{"formula": "In-Ga-Zn oxide (amorphous, 2:1:1 metal atomic ratio)", "case": "O atom (bonded to 2 In and 2 Zn; 3.23 Å from the defect) at an O vacancy holding two H (charge 0; as two H on metals; the missing O was bonded to 2 In and 2 Zn; nearest metals Zn at 2.0 Å, In at 2.1 Å, In at 2.2 Å, Zn at 2.5 Å and Zn at 3.4 Å)", "xc": "r²SCAN", "remark": "not checked against measurements; a learned potential made the glass; with the core hole its sign may differ", "initial-state O 1s binding-energy shift (relative to its element's mean in the defect-free film) [eV]": 0.06, "initial-state O 1s binding-energy shift (relative to the same atom without the defect) [eV]": 0.17}
{"formula": "In-Ga-Zn oxide (amorphous, 2:1:2 metal atomic ratio)", "case": "O atom (bonded to 3 Zn; 2.78 Å from the defect) at interstitial H (charge -1; as a hydroxyl; nearest metals In at 2.6 Å, In at 2.6 Å, Zn at 2.7 Å, Zn at 2.8 Å and Zn at 3.0 Å)", "xc": "r²SCAN", "remark": "not checked against measurements; a learned potential made the glass; it may ionize in a larger cell; metals trap two of the electrons, and in HSE06 such forms are almost never as stable as charge +1; includes a lasting rearrangement of the glass; without the cell's charged background, about 0.2 eV higher per unit of positive charge; with the core hole its sign may differ", "initial-state O 1s binding-energy shift (relative to its element's mean in the defect-free film) [eV]": -0.34, "initial-state O 1s binding-energy shift (relative to the same atom without the defect) [eV]": 0.04}
{"formula": "reduced-density amorphous InGaZnO₄ (ρ = 5.24 g cm⁻³)", "case": "O atom (bonded to 2 In, 1 Ga and 1 Zn; 2.85 Å from the defect) at an O vacancy holding one H (charge +1; as H on metal; the missing O was bonded to 2 Ga and 1 Zn; nearest metals Ga at 1.8 Å, Ga at 2.1 Å, Zn at 2.7 Å, In at 3.6 Å and In at 3.9 Å)", "xc": "r²SCAN", "remark": "not checked against measurements; a learned potential made the glass; without the cell's charged background, about 0.2 eV higher per unit of positive charge; with the core hole its sign may differ", "initial-state O 1s binding-energy shift (relative to its element's mean in the defect-free film) [eV]": 0.61, "initial-state O 1s binding-energy shift (relative to the same atom without the defect) [eV]": 0.03}
{"formula": "amorphous oxide of In and Zn in the atomic ratio 1:3", "case": "O atom (bonded to 4 Zn; 3.21 Å from the defect) at an O vacancy holding one H (charge +1; as H on metal; the missing O was bonded to 2 In and 2 Zn; nearest metals In at 2.1 Å, Zn at 2.2 Å, In at 2.5 Å, Zn at 2.7 Å and Zn at 2.7 Å)", "xc": "r²SCAN", "remark": "not checked against measurements; a learned potential made the glass; without the cell's charged background, about 0.2 eV higher per unit of positive charge; with the core hole its sign may differ", "initial-state O 1s binding-energy shift (relative to its element's mean in the defect-free film) [eV]": -0.13, "initial-state O 1s binding-energy shift (relative to the same atom without the defect) [eV]": 0.17}
{"formula": "In-Ga-Zn oxide (amorphous, 4:1:1 metal atomic ratio)", "case": "O atom (bonded to 3 In and 1 Zn; 3.34 Å from the defect) at an O vacancy holding one H (charge +1; as H on metal; the missing O was bonded to 3 In and 1 Ga; nearest metals In at 2.2 Å, In at 2.3 Å, Zn at 2.8 Å, In at 2.8 Å and Ga at 3.3 Å)", "xc": "r²SCAN", "remark": "not checked against measurements; a learned potential made the glass; without the cell's charged background, about 0.2 eV higher per unit of positive charge; with the core hole its sign may differ", "initial-state O 1s binding-energy shift (relative to its element's mean in the defect-free film) [eV]": -0.07, "initial-state O 1s binding-energy shift (relative to the same atom without the defect) [eV]": 0.03}
{"formula": "amorphous In-Ga oxide (In:Ga = 2:1)", "case": "O atom (of a hydroxyl; neighbours Ga at 1.91 Å (which has 4 O), Ga at 1.95 Å (5 O); H at 1.016 Å; 1.02 Å from the defect) at interstitial H (charge +1; as a hydroxyl; nearest metals Ga at 2.3 Å, Ga at 2.5 Å, In at 2.7 Å, In at 3.1 Å and In at 3.3 Å)", "xc": "r²SCAN", "remark": "not checked against measurements; a learned potential made the glass; includes a lasting rearrangement of the glass; without the cell's charged background, about 0.2 eV higher per unit of positive charge; with the core hole its sign may differ", "initial-state O 1s binding-energy shift (relative to its element's mean in the defect-free film) [eV]": 0.44, "initial-state O 1s binding-energy shift (relative to the same atom without the defect) [eV]": 0.41}
{"formula": "amorphous oxide of In and Ga in the atomic ratio 1:5", "case": "O atom (bonded to 1 In and 2 Ga; 3.09 Å from the defect) at an O vacancy holding one H (charge +1; as H on metal; the missing O was bonded to 3 Ga; nearest metals Ga at 2.0 Å, Ga at 2.2 Å, Ga at 2.7 Å, Ga at 3.0 Å and Ga at 3.3 Å)", "xc": "r²SCAN", "remark": "not checked against measurements; a learned potential made the glass; includes a lasting rearrangement of the glass; without the cell's charged background, about 0.2 eV higher per unit of positive charge; with the core hole its sign may differ", "initial-state O 1s binding-energy shift (relative to its element's mean in the defect-free film) [eV]": -0.20, "initial-state O 1s binding-energy shift (relative to the same atom without the defect) [eV]": 0.05}
{"formula": "In-Ga-Zn oxide (amorphous, 3:1:2 metal atomic ratio)", "case": "O atom (bonded to 2 In and 1 Ga; 3.29 Å from the defect) at an O vacancy (charge +2; the missing O was bonded to 1 In, 1 Ga and 2 Zn; nearest metals Zn at 2.6 Å, Zn at 2.9 Å, Ga at 3.1 Å, In at 3.1 Å and In at 3.4 Å)", "xc": "r²SCAN", "remark": "not checked against measurements; a learned potential made the glass; includes a lasting rearrangement of the glass; without the cell's charged background, about 0.2 eV higher per unit of positive charge; with the core hole its sign may differ", "initial-state O 1s binding-energy shift (relative to its element's mean in the defect-free film) [eV]": 0.23, "initial-state O 1s binding-energy shift (relative to the same atom without the defect) [eV]": -0.20}